Simulation summary

According to transition-state theory on r²SCAN+rVV10, the etch step (*O)3SiF + Cl2(g) → (*O)2SiClF + *OCl (Cl2 breaking the Si-O back bond) on OH-terminated amorphous SiO<sub>2</sub> (4.1 OH nm⁻²) (at the Si atom initially bonded to one F (1.59 Å) and three O (1.60, 1.63, 1.63 Å), 1.63 Å bond cleaved, 1.45 nm² surface cell) (remark: this method missed its lab check on barriers; a lower path may exist; a spin crossing wasn't calculated; its electronic state is in doubt; one patch of a glass that a learned potential made; one site of one small amorphous model; the reference surface relaxed to a lower form; the surface is metastable, as it has a lower form) has a log10 of the elementary-step rate per free surface site in s⁻¹ from the gas at p = 1 Torr and T = 25 °C of -41.2, a log10 of the elementary-step rate per free surface site in s⁻¹ from the gas at p = 1 Torr and T = 250 °C of -22.2, a log10 of the elementary-step rate per free surface site in s⁻¹ from the gas at p = 1 Torr and T = 600 °C of -11.9, a log10 of the rate constant in s⁻¹ for passage from the adsorbed state through the TS at 25 °C of -38.2, a log10 of the rate constant in s⁻¹ for passage from the adsorbed state through the TS at 250 °C of -16.3 and a log10 of the rate constant in s⁻¹ for passage from the adsorbed state through the TS at 600 °C of -4.7.